Relaxed structures from a DFT study of these cases, among others:
- the reaction 1/2 I2(g) → I(surface) on initially bare Al(111), after adsorbing 1.2 I per nm²
- the reaction I(g) → I(surface) on initially bare Al(111), after adsorbing 1.2 I per nm²
- the reaction HI(g) → I(surface) + 1/2 H2(g) on initially bare Al(111), after adsorbing 1.2 I per nm²
- the removal of one surface atom as Al(g) on initially bare Al(111), after adsorbing 1.2 I per nm²
- the removal of one surface atom as AlI(g) on initially bare Al(111), after adsorbing 1.2 I per nm²
- the removal of one surface atom as Al(g) on bare Al(111)
- the reaction 1/2 I2(g) → I(surface) on initially bare Al(111), after adsorbing 3.6 I per nm²
- the reaction I(g) → I(surface) on initially bare Al(111), after adsorbing 3.6 I per nm²

They can include metastable forms and reference structures, such as a clean host or a free molecule. Learned potentials proposed many of the starting structures, and made any amorphous part.

The surface at one coverage (Al60I), relaxed in r2SCAN+rVV10 with the first 24 atoms held:
61
Lattice="9.7696 0 0 -4.8848 8.4608 0 0 0 29" pbc="T T F"
Al 3.256 0 2
Al 8.141 0 2
Al 0.814 1.41 2
Al 5.699 1.41 2
Al -1.628 2.82 2
Al 3.256 2.82 2
Al 0.814 4.23 2
Al 5.699 4.23 2
Al -1.628 5.641 2
Al 3.256 5.641 2
Al -4.071 7.051 2
Al 0.814 7.051 2
Al 1.628 0 4.303
Al 6.513 0 4.303
Al -0.814 1.41 4.303
Al 4.071 1.41 4.303
Al 1.628 2.82 4.303
Al 6.513 2.82 4.303
Al -0.814 4.23 4.303
Al 4.071 4.23 4.303
Al -3.256 5.641 4.303
Al 1.628 5.641 4.303
Al -0.814 7.051 4.303
Al 4.071 7.051 4.303
Al 4.882 0 6.619
Al 2.444 1.413 6.615
Al 7.33 1.405 6.626
Al 0.001 2.823 6.617
Al 4.884 2.813 6.618
Al -2.438 4.226 6.617
Al 2.443 4.231 6.625
Al -0.002 5.638 6.619
Al 4.883 5.641 6.608
Al -2.449 7.05 6.624
Al 2.443 7.049 6.611
Al 4.884 8.459 6.607
Al 3.253 0 8.935
Al 0.818 1.416 8.916
Al 5.7 1.403 8.943
Al 3.258 2.821 8.934
Al 8.143 2.814 8.938
Al 0.814 4.232 8.938
Al 5.702 4.22 8.919
Al -1.633 5.636 8.938
Al 3.264 5.654 8.946
Al 0.807 7.047 8.93
Al 3.263 8.443 8.947
Al 5.677 7.048 8.951
Al 1.642 0.012 11.252
Al 6.495 0.003 11.274
Al -0.815 1.429 11.258
Al 4.071 1.408 11.291
Al 1.625 2.819 11.283
Al 6.511 2.82 11.292
Al -0.816 4.231 11.293
Al 4.073 4.21 11.251
Al -3.243 5.625 11.259
Al 1.61 5.638 11.267
Al -0.821 7.05 11.291
Al 4.06 7.052 11.479
I 4.286 7.047 14.1
